{"formula": "In", "sg": "I4/mmm, no. 139", "case": "point defect Ga_In, 1 in every 32 substituted", "xc": "HSE06", "substitution energy [eV]": 0.17}
{"formula": "TaNi₈", "sg": "I4/mmm, no. 139", "case": "point defect Fe_Ni (next to 11 Ni and 1 Ta), 1 in every 24 substituted", "xc": "PBEsol", "substitution energy [eV]": 0.07}
{"formula": "HfCuSn", "sg": "P6₃mc, no. 186", "case": "point defect Zr_Hf, 1 in every 12 substituted", "xc": "r2SCAN", "substitution energy [eV]": -0.42}
{"formula": "TiAl3-type Pd3In", "sg": "I4/mmm", "case": "Li substituting for In, 1 in 8", "xc": "PET-OMat-S (machine-learned potential)", "substitution energy [eV]": 0.93}
{"formula": "Ca₂MgCu₃As₄", "sg": "P4̄m2, no. 115", "case": "point defect Ni_Cu (4-fold site), 1 in every 12 substituted", "xc": "PBEsol", "substitution energy [eV]": 0.05}
{"formula": "Si7CGe6", "sg": "R3", "case": "Ga substituting for Si (site 3 of 3), 1 in 14", "xc": "PBEsol", "substitution energy [eV]": 0.51}
{"formula": "Hf₄CN", "sg": "I4₁md, no. 109", "case": "point defect B_N, 1 in every 6 substituted", "xc": "HSE06", "remark": "doubtful: it includes the strain energy of another functional's geometry", "substitution energy [eV]": 2.85}
{"formula": "Sc2RuZn4", "sg": "P4/nmm", "case": "Y substituting for Sc (10-fold site), 1 in 8", "xc": "vdW-DF2", "substitution energy [eV]": 0.59}